Calculated properties

Formula  Space group  Case  Method  Remark  Result
Mg1 Zr1(101) slab  P4/nmm, #129  8.7 Å thick  vdW-DF3-opt1  -  N(E) within ~0.2 eV of E_F 1.073 states/eV per atom
Co3 Fe1 Sc4(100) slab  I4/mmm, #139  4.3 Å thick  HSE06  -  N(E) within ~0.2 eV of E_F 0.500 states/eV per atom; spin polarization around the Fermi energy -21.21 %; maximum atom-resolved spin moment 2.911 Bohr magnetons
CuPt-ordered In0.5Ga0.5Sb(11-20) slab  R3m, #160  6.7 Å thick  PBEsol  -  N(E) within ~0.2 eV of E_F 0.075 states/eV per atom
Au1 Cu1 Ni2(100) slab  I-4m2, #119  3.7 Å thick  HSE06  -  N(E) within ~0.2 eV of E_F 0.162 states/eV per atom; spin polarization around the Fermi energy 34.90 %; maximum atom-resolved spin moment 1.006 Bohr magnetons
Ga1 Ge1 Pt2 Sr1(100) slab  P4/nmm, #129  6.5 Å thick  PBEsol  doubtful  N(E) within ~0.2 eV of E_F 0.422 states/eV per atom
Cu1 Sr1(11-20) slab  R-3m, #166  8.5 Å thick  LDA  doubtful  N(E) within ~0.2 eV of E_F 0.516 states/eV per atom
Fe1 Pd1 Sb4(010) slab  P21/c, #14  12.7 Å thick  r2SCAN  -  N(E) within ~0.2 eV of E_F 0.374 states/eV per atom
Ag1 Au1 Ba1 Ge2(100) slab  I-4m2, #119  6.9 Å thick  TASK  -  N(E) within ~0.2 eV of E_F 0.428 states/eV per atom
Sr2PdAg  P21/m  (010) surface, 4.6 Å film  TASK  doubtful  N(E) within ~0.2 eV of E_F 0.605 states/eV per atom
Mo2 Nb1 V6  -  thin (001)-oriented layer, approximately 9 Å thick, indexed in the unit cell of the ordered structure  HSE06  -  N(E) within ~0.2 eV of E_F 0.943 states/eV per atom
Co4 Zn1(110) slab  I4/m, #87  7.8 Å thick  HSE06  doubtful: the run may have ended in a false, metastable or unconverged electronic or spin state  N(E) within ~0.2 eV of E_F 0.242 states/eV per atom; spin polarization around the Fermi energy -9.05 %; maximum atom-resolved spin moment 2.103 Bohr magnetons
Rh1 S8 Sb3  R-3m, #166  two-dimensional structure, thickness of 2 layers  rev-vdW-DF2  -  N(E) within ~0.2 eV of E_F 0.506 states/eV per atom
NbIr  -  (101) film, about 9 Å thick, with V for the outermost Nb  r2SCAN  -  N(E) within ~0.2 eV of E_F 0.791 states/eV per atom; spin polarization around the Fermi energy 4.81 %; maximum atom-resolved spin moment 1.711 Bohr magnetons
Fe1 Nb8(001) slab  Fmmm, #69  20.5 Å thick  HSEsol  -  N(E) within ~0.2 eV of E_F 0.792 states/eV per atom
Co2 Cu2 Ni1(110) slab  I4mm, #107  6.9 Å thick  PBEsol  -  N(E) within ~0.2 eV of E_F 1.100 states/eV per atom; spin polarization around the Fermi energy -69.32 %; maximum atom-resolved spin moment 1.860 Bohr magnetons
CaY4Pt5  -  (101) film, about 10 Å thick ({510} on the underlying cubic axes), with Pd for the outermost Pt  PBEsol  -  N(E) within ~0.2 eV of E_F 0.585 states/eV per atom
Co3 Fe1 Ni8(10-10) slab  P-31m, #162  11.0 Å thick  PBEsol  -  N(E) within ~0.2 eV of E_F 1.246 states/eV per atom; spin polarization around the Fermi energy -72.62 %; maximum atom-resolved spin moment 2.744 Bohr magnetons
ScAuAg  P4/nmm  (100) surface, 5.3 Å film  PBEsol  -  N(E) within ~0.2 eV of E_F 0.805 states/eV per atom
Al1 Cu1 Ni1  Cmcm, #63  -  N12  -  N(E) within ~0.2 eV of E_F 0.312 states/eV per atom
Ti2Nb  -  (001) film, about 13 Å thick  r2SCAN  -  N(E) within ~0.2 eV of E_F 1.740 states/eV per atom
Hf1 Ni1 Pt1 Zn1(100) slab  I-4m2, #119  9.9 Å thick  r2SCAN  -  N(E) within ~0.2 eV of E_F 0.627 states/eV per atom
SrCaAuAg  -  (110) film, about 8 Å thick, with Cu for the outermost Ag  rev-vdW-DF2  -  N(E) within ~0.2 eV of E_F 0.658 states/eV per atom
Rh8Ni  I4/mmm  (001) surface, 3.8 Å film  HISS  -  N(E) within ~0.2 eV of E_F 1.104 states/eV per atom
MoAs  P-6m2  (11-20) surface, 6.6 Å film  HSE06  -  N(E) within ~0.2 eV of E_F 0.515 states/eV per atom